Computed values

Formula & Symmetry & Case & Theory & Remark & Result \\
\hline
SnSi7 & P21/m & +0.8% uniaxial strain along [001] & LDA & - & density of electronic states g(E) within roughly 0.4 eV on either side of the Fermi level 0.128 states/eV per atom; E(ε) − E(0) 0.542 meV atom⁻¹; uniaxial stress σ (positive in tension) 1.024 GPa \\
NbSiC2 & #156 & +1.6% biaxial strain in the (0001) plane & r²SCAN & - & density of electronic states g(E) within roughly 0.4 eV on either side of the Fermi level 0.320 states/eV per atom \\
Co3Zn2 & #166 & no spin & GGA-PBE & - & density of electronic states g(E) within roughly 0.4 eV on either side of the Fermi level 1.563 states/eV per atom \\
V2H (divanadium hydride) & #141 & +2% biaxial strain in the (100) plane & GGA-PBE & - & density of electronic states g(E) within roughly 0.4 eV on either side of the Fermi level 0.743 states/eV per atom; E(ε) − E(0) 7.342 meV atom⁻¹; mean in-plane stress σ∥ (positive = tensile) 6.339 GPa \\
Sn & Pm-3m & started as Pm-3m & MS2 & doubtful & density of electronic states g(E) within roughly 0.4 eV on either side of the Fermi level 0.593 states/eV per atom \\
NiSi (nickel monosilicide) & #62 & on the lattice of PtSi & GGA-PBEsol & - & density of electronic states g(E) within roughly 0.4 eV on either side of the Fermi level 0.383 states/eV per atom \\
Hf3Ti4N7 & #71 & - & GGA-PBE & - & density of electronic states g(E) within roughly 0.4 eV on either side of the Fermi level 0.390 states/eV per atom \\
Au3Cu5Sn8 & #6 & +2% uniaxial strain along [001] & GGA-PBEsol & - & density of electronic states g(E) within roughly 0.4 eV on either side of the Fermi level 0.328 states/eV per atom; E(ε) − E(0) 3.464 meV atom⁻¹; uniaxial stress σ (positive in tension) 2.636 GPa \\